Simulation summary

hybrid DFT (HSE06) predicts that V_{Si}–H_{i} in alpha-quartz silica (charge 0, spin 1/2, about C1 symmetry, nucleus: Si with 4 O at 1.61 to 1.62 Å, 3.11 Å from the atom with the most spin) (remark: the isotropic part lacks core polarization) has an eigenvalue of A(²⁹Si) closest to zero of 0.55 MHz, a median-magnitude eigenvalue of A(²⁹Si) of 0.56 MHz and a ²⁹Si principal hyperfine coupling constant of largest magnitude of -0.71 MHz.
r²SCAN+rVV10//rev-vdW-DF2 gives IrF5_ad → IrF4_ad + F_ad on IrSi (011) (Si-terminated, axes b < a < c) (remark: the same calculation in rev-vdW-DF2 missed its lab check) an energy barrier for the surface reaction from the adsorbed initial state of 0.17 eV.
transition-state theory on optB88-vdW//r²SCAN+rVV10 predicts that triethylaluminium adsorbed on a full inhibitor layer of (dimethylamino)trimethylsilane (bound by SiMe3(NMe2) → SiC5H14N* + ½ H2; 2.0 per nm²) on clean (110) surface of tungsten (simulation cell cross-section 1.48 nm²) (remark: not checked against measurements; with estimated vibrations) has an Arrhenius activation energy of molecular desorption at 250 °C of 0.65 eV, a base-10 logarithm of the rate constant for desorption of the intact molecule in s⁻¹ at 150 °C of 9.7, a base-10 logarithm of the rate constant for desorption of the intact molecule in s⁻¹ at 250 °C of 11.2 and a base-10 logarithm of the rate constant for desorption of the intact molecule in s⁻¹ at 350 °C of 12.2.
RPBE on r²SCAN+rVV10 geometries predicts that (001)-oriented polar orthorhombic HfO2 (space group Pca2_1) between short-circuited boron-terminated ZrB2(0001) electrodes (monodomain ferroelectric 8 cation layers thick, AlB2-phase ZrB2 strained to be commensurate with it, sharp interfaces, zero of polarization at cubic fluorite) (remark: the same calculation in HSE06 missed its lab check) has a Schottky barrier for electrons ΦBn (P away from the contact) of 2.28 eV, an electron barrier height for polarization directed toward the interface of 2.99 eV, a hole injection barrier at the electrode from which the polarization points away of 2.39 eV and a p-type Schottky barrier with polarisation pointing towards the interface of 1.68 eV.
r²SCAN ΔSCF gives a V_{Hf} center in hafnium silicate (I4_1/amd, #141) (charge -4, atom: O with 1 Si at 1.58 Å and 1 Hf at 2.05 Å, 2.2 Å from the defect) (remark: such values missed their lab check) an O 1s core-level shift (CLS) referenced to the ideal bulk crystal of -2.41 eV, an O 1s initial-state CLS vs. defect-free bulk of -2.45 eV and a final-state term of the O 1s CLS (referenced to the defect-free bulk) of 0.04 eV.
DFT-PBEsol gives Hf0.5Zr0.5O2 in the polar orthorhombic Pca2_1 structure doped with Sn at 6.25% of cation sites and containing uncompensated O vacancies at 1.56% of O sites (fully relaxed, one Hf15Zr15Sn2O63 special quasirandom structure (SQS), single-domain, x_1 along the long axis and x_3 along P, with P referenced to fluorite) (remark: not checked against measurements) an elastic tensor component C11 of 342 GPa, an elastic tensor component C22 of 359 GPa, an elastic tensor component C33 of 357 GPa, an elastic tensor component C23 of 118 GPa, an elastic tensor component C13 of 99 GPa and an elastic tensor component C12 of 130 GPa.
HSE06 on r²SCAN geometries gives an O atom (bonded to 2 In and 1 Ga; 3.12 Å from the defect) at interstitial H (charge -1; as a hydroxyl; nearest metals Ga at 2.3 Å, Ga at 2.8 Å, In at 2.9 Å, Zn at 2.9 Å and In at 3.3 Å) in amorphous In-Ga-Zn oxide (In:Ga:Zn = 2:2:1) (remark: such values missed their lab check; a learned potential made the glass; metals trap two of the electrons, and in HSE06 such forms are almost never as stable as charge +1; includes a lasting rearrangement of the glass) a ¹⁷O quadrupolar coupling constant C_Q of 4.26 MHz.
ωB97M-V/C-PCM//B3LYP-D4 predicts that the aqueous cleavage of the Sn-O bond of Sn(OH)3-OGa(OH)2(H2O) (a cluster model of an oxide of In, Ga, Zn or Sn, such as IGZO or ITO) by HF (3 further explicit waters, etchant at 1 mol/L, a path on which the metal first binds the new group) (remark: this method missed its lab check; the change with temperature is unreliable; the metal has fewer neighbors than in many solids, so may react far more easily than its film; the metal may hold too few waters; ωB97M-V's barriers on metals are below measured ones; forms with a further bridge, which can be much lower, were left out) has a log10 k (Eyring, per bond, k in s⁻¹, 80 °C, 1 M etchant) of 4.5.
r²SCAN ΔSCF on r²SCAN+rVV10 geometries gives an O atom (in C5HF6O2; bonded to C, and to In of the surface) of reacted hexafluoroacetylacetone (enol) (split into C5HF6O2 (on In and Zn) and H (on O)) on bare amorphous InGaZnO4 (coverage 0.86 per nm²) (remark: its lab check passed, but had no case like this; one small patch, and a learned potential made the glass; other products may be lower) a binding energy Eb of the oxygen 1s level with respect to the vacuum level of the surface without adsorbates (calibrated to one measured line) of 538.21 eV, an oxygen 1s core-electron binding energy shift (ΔCEBE) from the same level in the substrate of 2.17 eV, a ΔBE_initial(O 1s) vs. substrate peak of 1.58 eV and a ΔBE_final(O 1s) vs. substrate peak of 0.59 eV.
harmonic transition-state theory on r²SCAN+rVV10//rev-vdW-DF2 gives the reaction Ir(cod)(Cp)* → Ir(cyclo[CCH2CH2CHCHCH2CH2CH])(Cp)* + H* on Ir(111) (cod: 1,5-cyclooctadiene) (remark: the same calculation in rev-vdW-DF2 missed its lab check on barriers) a log10 k_fwd (s⁻¹) at 200 °C of 11.5, a log10 k_fwd (s⁻¹) at 300 °C of 11.6, a log10 k_fwd (s⁻¹) at 400 °C of 11.6, a log10 of the reverse reaction rate per site in s⁻¹ at unit coverages and 300 °C of -14.0 and a log10 of the reactive sticking coefficient at 300 °C of 0.0.
r²SCAN+rVV10//rev-vdW-DF2 predicts that the reaction Ru(EtCp)2* + H* → Ru(EtCp)* + EtCpH* on Al-terminated RuAl(100) (EtCpH: 1-ethylcyclopentadiene) (remark: this method puts whole depositions too far uphill) has an energy change of the surface reaction, each species adsorbed on its own of -1.56 eV.
ωB97M-V/SMD//B3LYP-D4 gives the second transition state in the aqueous cleavage of the Sn-N bond of Sn(OH)3-NHSn(OH)3 (a cluster model of the oxidised surface of a nitride of Sn) by HF with H3O⁺ (3 further explicit waters, etchant at 1 mol/L, its parts already together, a path on which the metal first binds the new group; at this point: Sn-N breaks) a WBI of the Sn–N bond to the leaving group of 0.06, an IAO partial charge of the central Sn of 2.02 e and a partial charge on the leaving nitrogen from intrinsic atomic orbital analysis of -0.98 e.
hybrid DFT (HSE06) predicts that a Ru_{i} center in aluminum antimonide (F-43m, #216) (chemical potentials referenced to the elemental phases) (remark: a lower state may be missing; a hybrid suits this metal reservoir poorly; not checked against measurements) has a defect formation enthalpy with the Fermi energy at midgap of 1.40 eV, a most stable charge state with the Fermi level at midgap of 0.00 e, a defect formation energy at the valence band maximum (q = +1) of 1.14 eV, a defect formation energy at the valence band maximum (q = 0) of 1.40 eV and a defect formation energy at the valence band maximum (q = -2) of 4.46 eV.
DFT-PBEsol predicts that S incorporated on the Si sublattice at the NiSi2/3C-SiC coincidence interface (both crystals (111)-oriented and Si-terminated) (one impurity atom per 1.13 nm², near-coincidence match of 9:13 surface cells, in-plane rotation 13.9°, misfit accommodated by straining SiC 2.9% and 2.9%) (remark: the same calculation in r2SCAN missed its lab check; an idealized interface, with no sites tried inside the SiC; the conductor would break within itself first) has a Δ(2γ_int) per solute atom in the Rice-Wang model, solute on the NiSi2 fracture surface (negative = embrittling) of -0.42 eV.
ωB97M-V//ωB97X-D3(BJ) gives the gas-phase dissociation CF3SO3H⁺ → CF3SO3⁺ (rearranged) + H (parent molecule: trifluoromethanesulfonic acid) (remark: not checked against measurements) a ΔE_diss(0 K) of 1.68 eV.
DFT (r2SCAN) gives an O atom (bonded to 1 In and 2 Ga at 1.87 to 2.11 Å) in a-InGaZnO (In:Ga:Zn = 1:2:1) (quenched structure 4, no defects) (remark: such values missed their lab check; a learned potential made the glass) a ¹⁷O quadrupolar coupling constant C_Q of 6.71 MHz and an asymmetry ηQ of the quadrupole coupling tensor of 0.18.